Calculations on La₂C₂Cl (C2/c) with r²SCAN yield a real part of the dielectric function at 633 nm of 3.3 and an imaginary part of the dielectric function at 633 nm of 8.9.